Q: What does GW (G₀W₀@r²SCAN) give for K2Na2SnO4 (C2/m, No. 12)?
A: The calculated band gap is 2.81 eV.

Task: estimate the PBEsol result for Cu3MoN4 (Pmn21, No. 31).
Answer: formation energy 0.28 eV per atom

Task: estimate the HSE06+BSE result for ScAl2N3 (P3m1, No. 156) (at a pressure of 4 GPa).
Answer: binding energy of the lowest direct exciton 0.472 eV, energy of the lowest bright exciton 3.848 eV and refractive index at 589 nm with excitons 2.456

Task: estimate the r2SCAN result for LaSeF (P-6m2, No. 187).
Answer: elastic constant C13 33.85 GPa, elastic constant C33 142.4 GPa, elastic constant C44 36.92 GPa, Poisson's ratio (Hill average) 0.286, longitudinal speed of sound in a polycrystal 4.837 km/s and transverse speed of sound in a polycrystal 2.650 km/s

Task: estimate the PBEsol result for Pb3CaTe4 (Cmmm, No. 65).
Answer: formation energy -0.68 eV per atom

Task: estimate the SG4 result for Hf2N2S (I4/mmm).
Answer: elastic constant C13 107.1 GPa, elastic constant C33 254.8 GPa, elastic constant C44 7.57 GPa and Poisson's ratio (Hill average) 0.399

Q: What does r²SCAN+SOC give for ordered In0.8Ga0.2P0.8Sb0.2 (Imm2, No. 44)?
A: The volume is 26.2 Å³ per atom.

Task: estimate the SevenNet-l3i5 (machine-learned potential) result for Ti3Mo2Si2C7 (R3m, No. 160).
Answer: volume 12.4 Å³ per atom